Calculated properties

Q: What does PET-OMat-S (machine-learned potential) give for MoCSi (I4mm) (biaxial ε_∥ = +0.8%, (001) plane)?
A: The lowest zone-center optical phonon frequency (negative if imaginary) is 181.2 1/cm.

Q: What does GW (G0W0@PBE) give for KNbO3 (potassium niobium oxide) (Amm2) (applied [100]–[010] shear of +1.5%)?
A: The calculated direct gap E_g,dir is 4.067 eV.

Task: estimate the LDA+SOC result for MoRe3S4Te4 (R3m) (biaxial ε_∥ = -1.5%, (0001) plane).
Answer: density of states within about 0.4 eV of the Fermi energy 0.242 states/eV per atom

Q: What does r2SCAN+D3(BJ) give for double perovskite Ca2TiSiO6?
A: The heat of formation is -3.3 eV per atom.

Q: What does GGA-PBEsol give for Rb2CaH4 (I4/mmm) (-3% biaxial strain in the (110) plane)?
A: The m_e* is 0.75 m0.

Task: estimate the GGA-PBE result for Sc5In2N7 (C2/m) (ordering with C2/m symmetry, 38% of pairs unlike).
Answer: bulk modulus B 186 GPa

Q: What does PET-OMAD-S (machine-learned potential) give for ordered Cd0.8Hg0.2S (P3m1) (under uniaxial strain of -1.6% in the [0001] direction)?
A: The average volume per atom is 25 Å³ per atom.

Task: estimate the TPSS result for L21 MnPd2Ge (biaxial ε_∥ = +3%, (001) plane).
Answer: calculated E_g 0.0 eV

Q: What does MACE-MPA-0 (machine-learned potential) give for YNbO4 (I-4m2) (-1.2% biaxial strain in the (100) plane)?
A: The total energy per atom referenced to zero strain is 3.456 meV/atom and the average in-plane normal stress (+ tensile, − compressive) is -3.092 GPa.

Task: estimate the r²SCAN result for Au3Cu5Sn8 (P-3m1) (remark: doubtful: it includes the strain energy of another functional's geometry).
Answer: heat of formation -0.1 eV per atom

Task: estimate the GGA-PBEsol result for ordered Zn0.5Cd0.5O (P4/mmm).
Answer: lowest zone-center optical phonon frequency (negative if imaginary) -96.95 1/cm

Q: What does GGA-PBEsol give for Zr2CrB2 (P4/mbm) (spins ferromagnetic)?
A: The density of states within about 0.2 eV of the Fermi energy is 0.718 states/eV per atom and the largest on-site spin moment is 0.000 μ_B.

Task: estimate the MACE-MPA-0 (machine-learned potential) result for Cd3S2Se (P3m1) (uniaxial strain ∥ [0001]: +2%, transverse dimensions constant).
Answer: total energy per atom referenced to zero strain 2.552 meV/atom and uniaxial stress (tension positive) 1.483 GPa

Q: What does GGA-PBEsol give for ordered Zr0.5Ti0.5Si (Pmn2_1) (uniaxial strain ∥ [010]: -4.5%, transverse dimensions constant)?
A: The calculated E_g is 0.0 eV.

Q: What does PBE+U give for Ba3SrV2O9 (P6_3/mmc)?
A: The average volume per atom is 16 Å³ per atom.

Task: estimate the GGA-PBEsol result for TiBiFe2O6 (R3) (under uniaxial strain of -1.5% in the [0001] direction) (remark: not the ground state).
Answer: density of states within about 0.2 eV of the Fermi energy 0.578 states/eV per atom, degree of spin polarisation around E_F -98.37 %, largest on-site spin moment 3.789 μ_B, total energy per atom referenced to zero strain 1.030 meV/atom and uniaxial stress (tension positive) -1.790 GPa

Q: What does PBE+D3(BJ) give for AgCuF4 (P2_1/c)?
A: The shortest F–neighbor distance in the first coordination shell is 1.861 Å.

Q: What does r²SCAN give for HfPtGe2 (Pmn2_1) (biaxial ε_∥ = -2%, (001) plane)?
A: The a is 3.728 Å, the cell parameter along the b axis is 5.685 Å, the unit cell dimension c is 6.603 Å, the volumetric mass density is 12.31 g/cm³, the average nearest-neighbour interatomic distance is 2.618 Å and the shortest Ge–neighbor distance in the first coordination shell is 2.594 Å.

Q: What does PBE+SOC give for SiGe11 (P3m1) (remark: doubtful: it includes the strain energy of another functional's geometry)?
A: The heat of formation is 0.0 eV per atom.

Q: What does PET-OMAD-S (machine-learned potential) give for YZnPO (R-3m) (+0.8% biaxial strain in the (10-10) plane)?
A: The average volume per atom is 16 Å³ per atom.

Task: estimate the r²SCAN result for NaLaTi2O6 (Pmm2) (at 7.5 GPa) (remark: doubtful).
Answer: m_e* 0.62 m0

Q: What does AM05 give for Hf2AlB2 (Cmmm) (remark: doubtful: it includes the strain energy of another functional's geometry)?
A: The heat of formation is -0.8 eV per atom.

Task: estimate the PBE+U result for Rb2CoF5 (C2/m).
Answer: largest on-site spin moment 3.230 μ_B

Q: What does PBE+D3(BJ) give for InBNP (P-6m2) (remark: doubtful)?
A: The shear modulus (VRH average) is 22.55 GPa, the Young's modulus E in the Hill approximation is 60.93 GPa, the c11 is 285.7 GPa, the c12 is 208.7 GPa, the c13 is 0.35 GPa and the c33 is 25.73 GPa.